{"formula": "K2NiP2", "sg": "Cmcm", "case": "neutral Ni monovacancy", "xc": "r2SCANh", "change in net spin moment caused by a single vacancy [μ_B]": 0.00}
{"formula": "Ta2Pd3Se8", "sg": "Pbam", "case": "neutral Se monovacancy", "xc": "r2SCAN", "change in net spin moment caused by a single vacancy [μ_B]": 0.00}
{"formula": "Y4CuTe3", "sg": "Cmmm", "case": "neutral Cu monovacancy", "xc": "r2SCAN+rVV10", "change in net spin moment caused by a single vacancy [μ_B]": 0.00}
{"formula": "Bi2SeS2", "sg": "Pnma", "case": "neutral Bi vacancy", "xc": "r2SCAN+rVV10", "change in net spin moment caused by a single vacancy [μ_B]": 1}
{"formula": "Ag2HgSiTe3Se", "sg": "Cm", "case": "neutral Se vacancy", "xc": "r2SCAN+rVV10", "change in net spin moment caused by a single vacancy [μ_B]": 0.00}
{"formula": "BaCa2Si3O9", "sg": "P-1", "case": "neutral O vacancy", "xc": "r2SCAN", "change in net spin moment caused by a single vacancy [μ_B]": 0.00}
{"formula": "Na2TiTeO6", "sg": "R3", "case": "neutral O monovacancy", "xc": "HSE06", "change in net spin moment caused by a single vacancy [μ_B]": 0.00}
{"formula": "MgCd2Te3", "sg": "I-4m2", "case": "neutral Te monovacancy", "xc": "r2SCAN+rVV10", "change in net spin moment caused by a single vacancy [μ_B]": 0.00}